Co16V6GeSi6 in Fm-3m, no. 225 by PBE → E_form -0.38 eV per atom
calcium cadmium bromide CaCdBr4 in C2/m, no. 12 by r2SCAN (remark: doubtful: it includes the strain energy of another functional's geometry) → E_form -1.79 eV per atom
elpasolite LaLiCs2Cl6 in Fm-3m, no. 225 by PBE+D3 (remark: doubtful: it includes the strain energy of another functional's geometry) → E_form -2.34 eV per atom
hafnium rhenium sulfide Hf3ReS8 in P-6m2, no. 187 by PBE+D3(BJ) → E_form -1.19 eV per atom
ordered CdS0.8Se0.2 in Imm2, no. 44 by r2SCAN → E_form -0.78 eV per atom
Pb2TaSnO6 in P4/mmm by PBE → E_form -1.68 eV per atom
magnesium lithium germanide Mg2LiGe in F-43m, no. 216 by PBE+D3 (remark: doubtful: it includes the strain energy of another functional's geometry) → E_form -0.22 eV per atom
ReSTe in P-6m2 by LDA (remark: doubtful: it includes the strain energy of another functional's geometry) → E_form -0.09 eV per atom
TiMoCN in P4/mmm, no. 123 by LAK (remark: doubtful: it includes the strain energy of another functional's geometry) → E_form -0.62 eV per atom
HfSnSiGeO8 in I-4m2 by PBE (remark: doubtful: it includes the strain energy of another functional's geometry) → E_form -2.26 eV per atom
Li6O2ClBr in P4/mmm, no. 123 by r2SCAN (remark: doubtful: it includes the strain energy of another functional's geometry) → E_form -1.96 eV per atom
Cd2Ge2N3Cl3 in R3, no. 146 by r2SCAN → E_form -0.31 eV per atom